First-principles data

* MgZnTe2 [Pna21], (010) surface, 8.9 Å film: HSE06 ionization energy 6.2 eV
* Cd2MgSTe2 [Cm], (010) facet, 6.6 Å film: HSE06 ionization energy 6.1 eV
* MgO [P63mc], (11-20) surface, 6.5 Å film: PBEsol ionization energy 5.6 eV; vs experiment: MgO (Fm-3m): ionisation energy 6.7 eV (MIES)
* NpO2F2 [R-3m], sheet, 3 layers: HISS ionization energy 11.0 eV
* In4Se3S, Sb substituting for Se (site 3 of 3) in a sheet, 1 in 12: PBEsol (remark: doubtful) ionization energy 5.8 eV
* BaCaSn [Pnma], (010) facet, 10.5 Å film: HISS ionization energy 3.1 eV
* CaZnP [C2/m], (110) surface, 7.4 Å film: BEEF-vdW ionization energy 4.1 eV
* S3SeSn2, Sb-for-Se substitution in a sheet, 1 in 6: r2SCAN (remark: doubtful) ionization energy 6.3 eV
* Br2Cl3Tl5 [C2/m], (010) facet, 8.8 Å film: LDA ionization energy 5.7 eV
* Bi2Ga2Sb2Te9, freestanding sheet: SCAN+rVV10 ionization energy 5.2 eV
* MgCu2GeSe4 [I-42m], (100) surface, 14.3 Å film: PBEsol ionization energy 5.7 eV
* orthorhombic AgCl2Cs, (001) facet, 11.1 Å film: HSE06 ionization energy 6.4 eV